At the DD-RSH-CAM level, a Ti_Mg center in magnesium monoxide (MgO) shows a distance from the Ti atom to its nearest neighbour, O (charge +2) of 1.97 Å, a displacement of the Ti atom from the lattice site (charge +2) of 0.00 Å, a distance from the Ti atom to its nearest neighbour, O (charge +1) of 2.01 Å, a displacement of the Ti atom from the lattice site (charge +1) of 0.00 Å, a distance from the Ti atom to its nearest neighbour, O (charge 0) of 2.16 Å and a displacement of the Ti atom from the lattice site (charge 0) of 0.00 Å.
At the DD-RSH-CAM level, Ti on Zr's site in ZrO2 [P42/nmc] (remark: this charge state isn't settled) shows a distance from the Ti atom to its nearest neighbour, O (charge +2) of 1.83 Å, a displacement of the Ti atom from the lattice site (charge +2) of 0.43 Å, a distance from the Ti atom to its nearest neighbour, O (charge 0) of 1.86 Å, a displacement of the Ti atom from the lattice site (charge 0) of 0.00 Å, a distance from the Ti atom to its nearest neighbour, O (charge -1) of 2.01 Å and a displacement of the Ti atom from the lattice site (charge -1) of 0.00 Å.
At the HSE level, Ti on Nb's site in ferroelectric LiNbO3 [R3c] (remark: this charge state isn't settled) shows a distance from the Ti atom to its nearest neighbour, O (charge +3) of 1.75 Å, a displacement of the Ti atom from the lattice site (charge +3) of 0.65 Å, a distance from the Ti atom to its nearest neighbour, O (charge +2) of 1.78 Å, a displacement of the Ti atom from the lattice site (charge +2) of 0.61 Å, a distance from the Ti atom to its nearest neighbour, O (charge -1) of 1.84 Å and a displacement of the Ti atom from the lattice site (charge -1) of 0.05 Å.